Computed values

Formula & Symmetry & Method & Remark & E$_{form}$ [eV atom⁻¹] & experimental value \\
\hline
F7 Mn1 Na2 Pd1 & Imma, no. 74 & PBE+U & - & -2.51 & - \\
C2 Ge1 Si3 & Imm2, no. 44 & r2SCAN+rVV10 & doubtful: it includes the strain energy of another functional's geometry & 0.09 & - \\
B1 Sc3 Tl1 & Pm$\bar{3}$m, no. 221 & PBEsol & - & -0.40 & - \\
TiZrGe & Cmcm & r²SCAN & - & -0.69 & - \\
HgCdSeTe & R3m & r²SCAN & doubtful: it includes the strain energy of another functional's geometry & -0.42 & - \\
Mo2 S1 Se2 Te1 & P3m1, no. 156 & PBE+D3(BJ) & - & -0.63 & - \\
CdCl$_{2}$ (cadmium dichloride) & P4$_{2}$/mnm, no. 136 & r²SCAN & - & -1.32 & CdCl2 (R-3m): formation enthalpy -391.5 kJ/mol (298 K) \\
Bi1 Ga1 In2 S6 & R3, no. 146 & PBE & - & -0.44 & - \\